DFT results

Task: estimate the r2SCAN meta-GGA result for vacancy-assisted platinum migration in cubic Mo$_3$Al in Pm$\bar{3}$n (substituting for Mo, as a complex with a vacant Mo site).
Answer: Pt magnetic moment at the saddle point 0 μ_B, saddle-point relaxation volume -0.3 Å3, closest Pt-Mo contact in the saddle-point configuration 2.57 Å and closest Pt-Al contact in the saddle-point configuration 2.59 Å

Task: estimate the r2SCAN meta-GGA result for vacancy-assisted platinum migration in hexagonal V$_2$AlC in P6$_3$/mmc (substituting for Al, as a complex with a vacant Al site).
Answer: magnetic moment of Pt in the lowest-energy state 0 μ_B, ground-state relaxation volume 0.9 Å3, minimum Pt-V distance in the ground state 2.72 Å and minimum Pt-Al distance in the ground state 2.73 Å